Computed values

formula; case; theory; remark; result
gaseous La(NEtMe)2(OH); name: bis(ethylmethylamido)(hydroxo)lanthanum; ωB97X-D3(BJ); -; "charge on the La atom from Hirshfeld population analysis (HPA) 0.86 e; Hirshfeld charge on each ethylmethylamido ligand -0.25 e; sum of Hirshfeld atomic charges over the OH ligand -0.36 e"
AlH2(N(CH3)3)(a) → AlH(N(CH3)3)(a) + H(a) on Ni2Al3 (10-11) with Al termination; -; rev-vdW-DF2; this method puts whole depositions too far uphill; energy of reaction with all species adsorbed separately -0.09 eV
amorphous oxide of In and Zn in the atomic ratio 5:1; "O atom (bonded to 4 In; 3.65 Å from the defect) at interstitial H (charge +1; as a hydroxyl; nearest metals Zn at 2.5 Å, In at 2.6 Å, In at 2.6 Å, In at 3.0 Å and Zn at 3.2 Å)"; LAK on r2SCAN geometries; "such values missed their lab check; a learned potential made the glass; the sign means little, as η is near 1"; ¹⁷O quadrupole coupling C_Q (eQV_zz/h) 1.18 MHz
zircon-type HfSiO4; Ti(Hf)–Al(Si) complex, charge +1, spin 1, about C1 symmetry, nucleus: O with 1 Si at 1.62 Å and 2 Hf at 2.11 to 2.35 Å, 2.71 Å from the atom with the most spin; HSE06 hybrid DFT; -; "¹⁷O HFC principal value Aii (lowest in magnitude) 0.58 MHz; ¹⁷O principal hyperfine coupling constant (middle by magnitude) 0.64 MHz; principal component of A(¹⁷O) with the largest absolute value -11.8 MHz; core contribution to the ¹⁷O Fermi contact term 3.28 MHz"
deposition of CoSi2(s) from Co(CO)4(g) and 6 SiH2Cl2(g), releasing 4 SiHCl3(g), 4 CO(g) and 4 H2(g); -; ωB97M(2) with measured sublimation enthalpies and rev-vdW-DF2's formation energy of the solid; the same calculation in ωB97M-V missed its lab check; enthalpy change of the reaction at 298 K 1.02 eV
clean (110) surface of tungsten; "band of the W-F stretch of F bonded to Mo and W (mixed with the antisymmetric Mo-F stretch of F bonded to Mo and W; 3 modes per cell) at the reacting site after the step MoF6 → MoF5* + F*, 1.1 nm² cell"; r2SCAN+rVV10; the product may have lower forms; "average interatomic distance in the bonds that stretch 2.110 angstrom; Cartesian spring constant between the bonded atoms along the internuclear axis 6.7 eV/Å²; band composition (share of the assigned motion) 61 %"
monoclinic (P21/c) Hf0.5Zr0.5O2 with La on 6.25% of the cation sites and Ta on 6.25% of the cation sites; clamped to the polar phase's (001) plane at +2% biaxial strain, in its own lowest orientation, one quasi-random Hf14Zr14La2Ta2O64 cell; HSE06 on r2SCAN+rVV10 geometries; not checked against measurements; theoretical band gap (counting any defect levels) 5.17 eV
ligand redistribution SiHCl(CH3)2(g) + AlH3(g) → SiH2ClCH3(g) + AlH2(CH3)(g); -; CCSD(T)//ωB97X-D3(BJ); not checked against measurements; enthalpy barrier at 298 K with respect to the free reactants on the singlet potential energy surface 83.5 kJ/mol